Computed values

According to r2SCAN, monoclinic Mg4Ga5Al2 in P2/m, no. 10 has a per-atom electron population of the occupied Ga(4s) states of 1.3, a barycentre of the filled part of the Ga 4s band referenced to the Fermi energy of -5.93 eV, a per-atom electron population of the occupied Ga(4p) states of 2.5, a barycentre of the filled part of the Ga 4p band referenced to the Fermi energy of -3.41 eV, a per-atom electron population of the occupied Al(3p) states of 2.5 and a barycentre of the filled part of the Al 3p band referenced to the Fermi energy of -3.64 eV.
At the r2SCAN+rVV10 level, monoclinic CsBaSbSe4 in P21/m, no. 11 shows a per-atom electron population of the occupied Sb(5p) states of 2.7, a per-atom electron population of the occupied Se(4p) states of 4.8 and a selenium 4p band centre (filled states only, valence band top at zero) of -1.51 eV.
According to r2SCAN+rVV10, Cs2CdSnSe4 in I-42m has a per-atom electron population of the occupied Cs(5p) states of 6.0, a cesium 5p band centre (filled states only, valence band top at zero) of -7.81 eV, a per-atom electron population of the occupied Cd(4d) states of 10, a cadmium 4d band centre (filled states only, valence band top at zero) of -7.63 eV, a per-atom electron population of the occupied Sn(5s) states of 1.3 and a tin 5s band centre (filled states only, valence band top at zero) of -7.41 eV.
At the r2SCAN level, rhombohedral CaY2BiO6 in R3, no. 146 shows a per-atom electron population of the occupied Y(4d) states of 1.2, an yttrium 4d band centre (filled states only, valence band top at zero) of -3.13 eV, a per-atom electron population of the occupied Bi(6s) states of 1.5, a bismuth 6s band centre (filled states only, valence band top at zero) of -8.59 eV, a per-atom electron population of the occupied Bi(6p) states of 1.2 and a bismuth 6p band centre (filled states only, valence band top at zero) of -4.26 eV.
At the r2SCAN level, wöhlerite (Na2Ca4ZrNbSi4O17F) shows a per-atom electron population of the occupied Zr(4d) states of 1.7, a zirconium 4d band centre (filled states only, valence band top at zero) of -3.42 eV, a per-atom electron population of the occupied Nb(4d) states of 2.5, a niobium 4d band centre (filled states only, valence band top at zero) of -3.18 eV, a per-atom electron population of the occupied Si(3p) states of 0.9 and a silicon 3p band centre (filled states only, valence band top at zero) of -3.88 eV.
According to r2SCAN, monoclinic Ca8AuIn2 in C2/m, no. 12 has a per-atom electron population of the occupied Au(5d) states of 9.8, a barycentre of the filled part of the Au 5d band referenced to the Fermi energy of -4.53 eV, a per-atom electron population of the occupied In(5s) states of 1.7, a barycentre of the filled part of the In 5s band referenced to the Fermi energy of -5.16 eV, a per-atom electron population of the occupied In(5p) states of 3.9 and a barycentre of the filled part of the In 5p band referenced to the Fermi energy of -1.09 eV.
At the r2SCAN level, orthorhombic Ti5Bi2As2 in Cmce, no. 64 shows a per-atom electron population of the occupied Ti(3d) states of 3.0, a barycentre of the filled part of the Ti 3d band referenced to the Fermi energy of -1.85 eV, a per-atom electron population of the occupied Bi(6s) states of 1.7, a barycentre of the filled part of the Bi 6s band referenced to the Fermi energy of -11.59 eV, a per-atom electron population of the occupied Bi(6p) states of 3.8 and a barycentre of the filled part of the Bi 6p band referenced to the Fermi energy of -3.22 eV.
At the r2SCAN+U level, Bi2NiMnO6 in C2/c shows a per-atom electron population of the occupied Bi(6s) states of 1.8, a bismuth 6s band centre (filled states only, valence band top at zero) of -8.42 eV, a per-atom electron population of the occupied Bi(6p) states of 1.3, a bismuth 6p band centre (filled states only, valence band top at zero) of -3.82 eV, a per-atom electron population of the occupied Ni(3d) states of 8.2 and a nickel 3d band centre (filled states only, valence band top at zero) of -3.15 eV.
According to r2SCAN, Eu2Si2O7 in Pnma has a per-atom electron population of the occupied Eu(5d) states of 1.1, a europium 5d band centre (filled states only, valence band top at zero) of -3.21 eV, a per-atom electron population of the occupied Eu(4f) states of 6.2, a europium 4f band centre (filled states only, valence band top at zero) of -1.10 eV, a per-atom electron population of the occupied Si(3p) states of 0.9 and a silicon 3p band centre (filled states only, valence band top at zero) of -4.28 eV.
At the r2SCAN level, orthorhombic Pd6Au5Sb in Immm, no. 71 shows a per-atom electron population of the occupied Sb(5p) states of 3.1 and a barycentre of the filled part of the Sb 5p band referenced to the Fermi energy of -4.91 eV.
At the r2SCAN level, tetragonal ZrZnAl2 in P4/mmm, no. 123 shows a per-atom electron population of the occupied Zr(4d) states of 3.7, a barycentre of the filled part of the Zr 4d band referenced to the Fermi energy of -2.32 eV, a per-atom electron population of the occupied Zn(3d) states of 9.9, a barycentre of the filled part of the Zn 3d band referenced to the Fermi energy of -7.65 eV, a per-atom electron population of the occupied Al(3p) states of 2.4 and a barycentre of the filled part of the Al 3p band referenced to the Fermi energy of -3.54 eV.
At the r2SCAN+rVV10 level, monoclinic NaRhCl4 in C2/c, no. 15 shows a per-atom electron population of the occupied Rh(4d) states of 7.6, a rhodium 4d band centre (filled states only, valence band top at zero) of -2.11 eV, a per-atom electron population of the occupied Cl(3p) states of 5.4 and a chlorine 3p band centre (filled states only, valence band top at zero) of -2.67 eV.